Calculated properties

Formula	Case	Method	Remark	Result
m-HfO₂	carbon on the oxygen site neighboring the oxygen vacancy, on O bonded to 4 Hf at 2.20 Å on average and O bonded to 3 Hf at 2.08 Å on average, magnetization 1 μB per cell at charge -1 and 0 μB per cell at charge -2, not the lowest-energy form at charge -2	HISS	such barriers missed their lab check, and real ones can be far lower	classical e⁻ capture barrier (CCD curve crossing, q_initial = -1) 0.00 eV; Marcus barrier for conduction-band electron capture by the -1 charge state 0.00 eV
beta-Ga₂O₃	nitrogen on the oxygen site neighboring interstitial hydrogen, O site in a shell of 3 Ga, mean radius 1.91 Å, charge states +3 and +2 with net moments of 1 μB and 0 μB respectively, the +2 state being metastable	DD-r2SCAN	the pair isn't bound at some charges; the host also self-traps holes; such barriers missed their lab check, and real ones can be far lower	classical barrier to hole trapping by the defect in charge state +2, from configuration-coordinate curves 0.08 eV; Marcus-theory energy barrier to hole capture, initial charge +2 0.12 eV
baddeleyite (ZrO₂)	cadmium on the zirconium site, spin state with total moment 2 μB for defect charge +2 and 1 μB for defect charge +1	HISS	the same atoms are lower as another defect; the carrier changes its orbital on the way; the host also self-traps holes; from an extrapolated curve; such barriers missed their lab check, and real ones can be far lower	classical barrier to hole trapping by the defect in charge state +1, from configuration-coordinate curves 0.04 eV
c-Si	substitutional carbon atom neighboring interstitial chlorine, net magnetization 1 μB (q = 0), 0 μB (q = -1), metastable geometry for q = 0	DD-r2SCAN	it has rearranged away from the named sites; such barriers missed their lab check, and real ones can be far lower	classical e⁻ capture barrier (CCD curve crossing, q_initial = 0) 0.01 eV; Marcus barrier for conduction-band electron capture by the 0 charge state 0.01 eV; Marcus-theory energy barrier to hole capture, initial charge -1 0.71 eV